Simulation summary

rev-vdW-DF2 gives the band of the up-and-down vibration of H bonded to three Ru (the lower in wavenumber of 2 such; one mode per cell) at the reacting site after the step SiH2* → SiH* + H* (earlier: SiH4 dissociates at its bond to H, then the fragment gives H to the face) on Ru(0001) with no preadsorbed species (1.0 nm² supercell) (remark: not checked against measurements; one H had left the Si atom beforehand, which the equation doesn't show; the product may have lower forms) an IR intensity per cell from the dynamic dipole normal to the surface of 0.1 km/mol.
PBEsol gives the band of the umbrella of SiH3 bonded to C (mixed with the antisymmetric deformation of SiH3 bonded to C; one mode per cell) at the reacting site after the step SiH4(g) → SiH3* + H* (at the two atoms of one dimer (bare Si and bare C)) on clean, 2×1-reconstructed (001) face of silicon (2.4 nm² supercell) (remark: not checked against measurements; another conformer than in r2SCAN+rVV10; the product may have lower forms) an IR intensity per cell from the dynamic dipole normal to the surface of 48 km/mol.
PBEsol predicts that the band of the Si-O stretch of OH bonded to Si (mixed with the bend of OH bonded to Si; motion of the slab's own bonds; 5 modes per cell) at the reacting site before the step O-SiMe3* + HfCl4 → O-HfCl3* + SiMe3Cl (earlier: SiMe3(NMe2) binds at O-H and loses NMe2 as HNMe2) on α-cristobalite SiO2(101) with 4.9 single silanols per nm² (1.6 nm² cell) (remark: not checked against measurements; rough, from few k-points) has a total in-plane IR intensity per cell (both components added) of 490 km/mol.
rev-vdW-DF2 predicts that the band of the antisymmetric N-C stretch of CH3 bonded to N (mixed with the rock of CH3 bonded to N; the higher in wavenumber of 2 such; one mode per cell) at the reacting site before the step NMe2* + H* → HNMe2 (earlier: HNMe2 dissociates at a bond to H) on Rh(111) with no preadsorbed species (1.0 nm² supercell) (remark: not checked against measurements) has an IR intensity per cell from the dynamic dipole normal to the surface of 0.0 km/mol.
PBEsol predicts that the band of the Si-N stretch of NH2 bonded to Si (mixed with the motion of the slab's own bonds; 6 modes per cell) at the reacting site before the step N-MoF5* + NH3 → N-MoF4(NH2)* + HF (earlier: MoF6 binds at N-H and loses F as HF; one surface proton had also moved) on β-Si₃N₄(0001) with surface densities of 6.0 nm⁻² for NH₂ and 6.0 nm⁻² for NH (1.5 nm² supercell) (remark: not checked against measurements; less sure, as it couples to atoms that were held) has an IR intensity per cell from the dynamic dipole normal to the surface of 21 km/mol.
r2SCAN+rVV10 gives the band of the C-O stretch of O bonded to C and W (mixed with the umbrella of CH3 bonded to C; the lower in wavenumber of 2 such; 2 modes per cell) at the reacting site after the step Ru(dmbd)(CO)3 → Ru(dmbd)(CO)2* + CO* (dmbd = 2,3-dimethylbutadiene) on W(110) with no preadsorbed species (1.1 nm² supercell) (remark: not checked against measurements; the product may have lower forms) an IR intensity per cell from the dynamic dipole normal to the surface of 5.8 km/mol.
r2SCAN+rVV10 gives the band of the Ga-O stretch of OH bonded to Ga (one mode per cell) at the reacting site after the step O-H* + O-ZnEt* → (O)2Zn* + C2H6 (earlier: ZnEt2 binds at O-H and loses Et as C2H6) on amorphous InGaZnO₄ surface carrying 6.9 × 10¹⁴ OH/cm² (1.2 nm² supercell) (remark: not checked against measurements; one small patch, and a learned potential made the glass; the product may have lower forms) an IR intensity per cell from the dynamic dipole normal to the surface of 2.2 km/mol.
r2SCAN+rVV10 gives the band of the S-H stretch of weakly hydrogen-bonded SH2 bonded to Zn (the 3rd highest in wavenumber of 4 such; one mode per cell) on (110) face of zinc-blende ZnS covered with one H₂S per outermost zinc atom, with one in three molecules dissociated into SH and H (1.2 nm² supercell) (remark: not checked against measurements) an IR intensity per cell from the dynamic dipole normal to the surface of 27 km/mol.
PBEsol predicts that the band of the C-C stretch of CH bonded to two C and Ru (the lower in wavenumber of 2 such; one mode per cell) at the reacting site after the step O-H* + RuCp2 → O-Ru(C5H5)* + CpH on hydroxylated monoclinic HfO2(-111), with 2.3 terminal OH and 2.3 bridging OH per nm² (1.3 nm² cell) (remark: not checked against measurements; the product may have lower forms; rough, from few k-points) has a total in-plane IR intensity per cell (both components added) of 0.9 km/mol.
r2SCAN+rVV10 gives the band of the Mo-O stretch of O bonded to Mo (one mode per cell) at the reacting site after the step MoO2Cl2 → MoO2Cl* + Cl* on bare GaN(10-10) (1.0 nm² cell) (remark: not checked against measurements; the product may have lower forms) an IR intensity per cell from the dynamic dipole normal to the surface of 46 km/mol.
r2SCAN+rVV10 predicts that the band of the Al-O stretch of O bonded to two Al and Hf (one mode per cell) at the reacting site after the step O-H* + HfCl4 → O-HfCl3* + HCl on amorphous Al₂O₃ surface carrying 7.2 × 10¹⁴ OH/cm² (1.1 nm² supercell) (remark: not checked against measurements; one small patch, and a learned potential made the glass; other bonds also changed, which the equation doesn't show; the product may have lower forms) has an IR intensity per cell from the dynamic dipole normal to the surface of 26 km/mol.
rev-vdW-DF2 gives the band of the antisymmetric stretch of H bonded to Mo and Si (mixed with the symmetric stretch of H bonded to Mo and Si; 2 modes per cell) at the reacting site after the step SiH4 → SiH3* + H* on bare Mo(110) (1.1 nm² cell) (remark: not checked against measurements; the product may have lower forms) an IR intensity per cell from the dynamic dipole normal to the surface of 2.9 km/mol.